{"formula": "wurtzite AlN co-doped with Mg (12.5% of cation sites) and Ti (12.5% of cation sites)", "case": "no applied stress, one quasirandom Al36Mg6Ti6N48 supercell, single-domain homogeneous reversal by way of the h-BN-type structure", "xc": "r2SCAN+rVV10", "remark": "this method missed its lab check; real films switch at far lower fields", "intrinsic coercive field from the maximum slope of the switching path, forward [MV/cm]": 17.0, "homogeneous-switching coercive field from the path's steepest slope, backward [MV/cm]": 17.1}
{"formula": "InGaZnO4 (amorphous, quench rate = 270 K/ps)", "case": "Zn atom (bonded to 4 O; 3.28 Å from the defect) at an O vacancy (charge +2; the missing O was bonded to 1 In, 1 Ga and 1 Zn; nearest metals In at 2.6 Å, Zn at 2.7 Å, Zn at 2.8 Å, Ga at 2.9 Å and In at 3.1 Å)", "xc": "r²SCAN", "remark": "not checked against measurements; a learned potential made the glass; includes a lasting rearrangement of the glass; without the cell's charged background, about 0.2 eV higher per unit of positive charge; with the core hole its sign may differ", "initial-state Zn 1s core-level shift (CLS) from the mean Zn binding energy in the defect-free film [eV]": 0.28, "change in the atom's initial-state Zn 1s binding energy on introducing the defect [eV]": 0.21}
{"formula": "CH2OH(a) → CH2(a) + OH(a) on the ruthenium (0001) surface", "xc": "rev-vdW-DF2", "remark": "this method missed its lab check", "activation energy (Ea) relative to the adsorbed reactant state [eV]": 0.54}
{"formula": "silicon (100)-(2×1) with a single hydrogen on each dimer atom", "case": "etch step H2O2(g) → H2O (near the surface, with no covalent bond to it) + O (on its neighbour Si and the site's own Si), with the surface's Si-Si (the named bond) parted (the first reaction of H2O2 near the Si-Si back bond of (*Si)SiF3; once the site has reacted with 2 HF), 1.18 nm² slab cell", "xc": "r2SCAN+rVV10", "remark": "not checked against measurements", "adsorption energy before reaction (negative if bound) [eV]": -0.36, "reaction energy from the separated reactants to the product [eV]": -5.72}
{"formula": "Ni_Mo defect in a free-standing 2H-MoSe2 monolayer", "xc": "HSE06", "remark": "such values missed their lab check", "charge-state transition level (1+/0) referenced to the VBM [eV]": 0.29, "charge-state transition level (1+/0) under the CBM [eV]": 1.69, "ε(+1/0) vs. vacuum [eV]": -5.44, "charge-state transition level (0/1-) referenced to the VBM [eV]": 1.21, "charge-state transition level (0/1-) under the CBM [eV]": 0.77, "ε(0/-1) vs. vacuum [eV]": -4.51}
{"formula": "gaseous MoBr(CO)4", "case": "name: bromotetracarbonylmolybdenum", "xc": "PBE0-D3(BJ)//ωB97X-D3(BJ)", "remark": "not checked against measurements; a ground state's spin is unsure", "AIE [eV]": 7.97}
{"formula": "the gas-phase ion-pair formation e⁻ + In(O)Me → InMe⁺ + O⁻ + e⁻", "xc": "r2SCAN-D4//ωB97X-D3(BJ)", "remark": "not checked against measurements", "thermodynamic threshold energy at 0 K [eV]": 9.38}
{"formula": "amorphous SiO2 with 4.1×10¹⁴ OH/cm²", "case": "RuO4 adsorbed on a full inhibitor layer of octylphosphonic acid (bound by OctPO3H2 + OH* → PC8H18O3* + H2O; 4.1 per nm²), in-plane cell area 1.45 nm²", "xc": "r2SCAN+rVV10", "remark": "not checked against measurements; one patch of a glass that a learned potential made; the slab has a lower form", "energy of molecular adsorption, with negative values meaning bound [eV]": -0.60}
{"formula": "formation of Mo(NH)Cl2* and Cl* from Mo(NH)Cl3* on the Mo/N-terminated β-Mo2N(001) slab", "xc": "harmonic transition-state theory on optB88-vdW//rev-vdW-DF2", "remark": "the same calculation in rev-vdW-DF2 missed its lab check on barriers; the program warned about an electronic state", "log10 kf(200 °C) in s⁻¹": 8.4, "log10 kf(300 °C) in s⁻¹": 9.2, "log10 kf(400 °C) in s⁻¹": 9.8, "log10 of the reverse rate constant in s⁻¹ at 300 °C, per site at unit coverages": 9.7}
{"formula": "gaseous (tert-butyl)arsine (AsH2(tBu))", "case": "As atom (bonded to 2 H and C), one molecule in free space", "xc": "r2SCAN ΔSCF on r2SCAN+rVV10 geometries", "remark": "its lab check passed, but lacked some of these elements; its calibration, in a metal, may not carry over", "As 3d5/2 photoelectron peak position on a vacuum-referenced binding-energy scale calibrated with one experimental line [eV]": 47.93}
{"formula": "H at the Σ3 (111)[1-10] symmetric tilt grain boundary in bcc Mo", "case": "interstitial, 1.45 solute atoms per nm²", "xc": "PBEsol + Landauer transport", "remark": "the same calculation in r2SCAN missed its lab check on pure metals' clean boundaries", "solute contribution to the specific grain boundary resistance [fΩ m²]": 0.053, "area-normalized resistance [fΩ m²]": 0.823, "average electron reflection coefficient [%]": 50.8, "conductance per area from the Landauer formula [×10¹⁵ S/m²]": 0.6165}
{"formula": "4H-SiC", "sg": "P6_3mc", "case": "P_Si-H_i complex, at a hexagonal (h) Si lattice site, total spin moment 1 μB in the +1 charge state and 0 μB in the 0 charge state, a metastable rather than ground state in the 0 charge state", "xc": "DD-r2SCAN", "remark": "one charge is never the lowest (negative U); such values missed their lab check", "Eem^vert (e⁻ capture, initial q = +1) [eV]": 1.36, "vertical photoionisation energy for electron release from charge state 0 [eV]": 2.49, "vertical emission energy for recombination of a valence band hole with the defect in charge state 0 [eV]": 1.01, "vertical optical transition energy for hole ionization at q = +1 [eV]": 2.14}